DFT results

| Formula | Space group | System | Theory | Remark | Result |
|---|---|---|---|---|---|
| AgBC4As4 | P-43m | - | SevenNet-0 (machine-learned potential) | - | formation energy from the elements 1.31 eV/atom |
| Cu2Ga2SSe3 | P1 | - | PBEsol | doubtful: the gap is so narrow that the bands may be inverted | hole effective mass (harmonic mean over directions) 0.138 m_e |
| Ca2YRuO6 | C2/m | - | HSE06 | not the ground state | net magnetic moment μ 0.30 μB/atom |
| Sc2CuAl3 | P3m1 | with the lattice vectors of Sc2CuGa3 | PET-OMAD-S (machine-learned potential) | - | C44 79.42 GPa; polycrystalline Poisson's ratio ν (Hill average) 0.233; aggregate compressional wave velocity VP 6.909 km/s; transverse elastic wave velocity in the polycrystal 4.078 km/s; θD from elastic constants 526.0 K |
| Sn2Si5C | I-4 | +2.4% (001) biaxial strain | r2SCAN | - | calculated bandgap 0.24 eV |
| ScB4N5 | I-4 | - | r2SCAN | - | hole effective mass (harmonic mean over directions) 1.578 m_e |
| Ti6ZnSn | P4/mmm | -3% uniaxial strain along [001] | PBEsol | - | mean atomic volume 16.3 A^3/atom |
| Ta5CoSi2 | P-4m2 | - | MS0 | - | mean atomic volume 15.3 A^3/atom |
| Ni4PtAl5 | P4/mmm | - | PET-OMat-S (machine-learned potential) | - | C44 105.7 GPa; polycrystalline Poisson's ratio ν (Hill average) 0.332; aggregate compressional wave velocity VP 5.733 km/s; transverse elastic wave velocity in the polycrystal 2.873 km/s; θD from elastic constants 412.7 K |
| Hf3NbC2Si2 | P3m1 | - | r2SCAN | - | mean atomic volume 15.0 A^3/atom |
| MgMnSi | P4/nmm | - | MVS | - | net magnetic moment μ 0.94 μB/atom |
| CrMoPt6 | P-6m2 | - | HISS | doubtful: the cells may be in different spin or electronic states, so their differences needn't come from the stated change | density of states N(E) averaged over approximately EF ± 0.2 eV 0.434 states/eV per atom |
| Mg2PbS3 | P-3m1 | - | HSE06 | - | calculated bandgap 1.82 eV |
| AuFeClBr3 | P1 | - | PBEsol | doubtful | CBM effective mass 6.66 m_e |
| In4AlP3As2 | I-4m2 | - | WC | doubtful: it includes the strain energy of another functional's geometry | formation energy from the elements -0.24 eV/atom |
| COSe | R3m | - | PBEsol+D3(BJ) | doubtful | CBM effective mass 2.30 m_e |